We ran DFT (r2SCAN) on Cu3MnSe4 [P-43m] and found that its average net Bader charge per Cu atom is 0.44 e, its average net Bader charge per Mn atom is 0.98 e and its average net Bader charge per Se atom is -0.58 e. We ran DFT (r2SCAN) on MgCoP [Pnma] and found that its average net Bader charge per Mg atom is 1.65 e, its average net Bader charge per Co atom is -0.27 e and its average net Bader charge per P atom is -1.38 e.